strontium gold copper silicide (Sr₂Au₄CuSi₃) (P-4m2), Ag dopant on an Au site (Ag_Au) (site 2 of 3), substituted fraction x = 1/12 by DFT-PBEsol (remark: doubtful: it relaxed to a cell whose proportions differ from the given one's by over 8%) => density of states within about 0.4 eV of the Fermi level 0.351 states/eV per atom